First-principles data

r2SCAN run on orthorhombic NiPd₂Se [#63], (201) surface, no spin finished: work function = 4.93 eV
r2SCAN run on Ta4CoN2 [Cmcm], (130) surface finished: work function = 4.04 eV
r2SCAN run on cubic NiGa [#198], (100) surface, no spin finished: work function = 4.47 eV
r2SCAN run on BaNdV2O6 [P4/mmm], (101) surface finished: work function = 3.06 eV
r2SCAN run on orthorhombic WMo₂B₂ [#65], (111) surface finished: work function = 4.86 eV
r2SCAN run on rhombohedral SrCu₄As₂ [#166], (101̄4) surface finished: work function = 3.75 eV
r2SCAN run on TiMnH [Pmma], (001) surface finished: work function = 4.28 eV
r2SCAN run on orthorhombic BeZnP₂ [#63], (021) surface finished: work function = 4.98 eV
r2SCAN run on V3PdAu2 [Pmmn], (001) surface finished: work function = 4.55 eV
r2SCAN run on tetragonal Fe₅Si₂B [#140], (100) surface finished: work function = 4.64 eV
r2SCAN run on tetragonal AcFeNiGe₂ [#119], (116) surface finished: work function = 3.46 eV
r2SCAN run on C14 Laves phase TaFe₂, (112̄0) surface finished: work function = 4.22 eV
r2SCAN run on antiperovskite Ni₃InN, (111) surface, no spin finished: work function = 4.85 eV
r2SCAN run on tetragonal LuCr₂Zn₄ [#139], (001) surface finished: work function = 3.61 eV
r2SCAN run on tetragonal FePd₂Au [#123], (111) surface finished: work function = 4.93 eV
PBEsol run on tetragonal V₂Fe₄BeSi [#123], (113) surface, no spin finished: work function = 4.53 eV
r2SCAN run on L12 Fe3Al [Pm-3m], (111) surface finished: work function = 4.77 eV
r2SCAN+rVV10 run on tetragonal Cu₃CdAs₄ [#121], (110) surface finished: work function = 4.68 eV
r2SCAN run on hexagonal ScRe₂Os₂B₃C₂ [#194], (101̄2) surface finished: work function = 4.87 eV
r2SCAN run on rhombohedral YCo [#166], (0001) surface finished: work function = 2.95 eV
r2SCAN+rVV10 run on orthorhombic InGaSnGe₂Te [#51], (012) surface finished: work function = 4.50 eV
r2SCAN run on orthorhombic CoNiB [#62], (112) surface finished: work function = 5.03 eV
r2SCAN run on cubic CoAl₂ [#225], (331) surface, no spin finished: work function = 4.43 eV
r2SCAN run on Cs2PtHg [P-3m1], (02-21) surface finished: work function = 1.75 eV
PBEsol run on tetragonal LaYCo₂Ru₂ [#115], (110) surface finished: work function = 3.41 eV
r2SCAN run on tetragonal MnCo₈ [#139], (301) surface finished: work function = 4.87 eV
r2SCAN+rVV10 run on CaTlInSb2 [R-3m], (0001) surface finished: work function = 3.86 eV
r2SCAN run on hexagonal Pd₂Si [#189], (202̄1) surface finished: work function = 4.76 eV; vs observed: Pd2Si (P-62m): work function = 5.1 eV
r2SCAN run on hexagonal Zr₃O [#193], (112̄2) surface finished: work function = 3.24 eV
r2SCAN run on orthorhombic Sc₂Mn₃Fe [#63], (010) surface finished: work function = 3.65 eV
r2SCAN run on TmB12C2 [Immm], (010) surface finished: work function = 4.42 eV
r2SCAN run on monoclinic Ni₄B₃, (111̄) surface, no spin finished: work function = 4.80 eV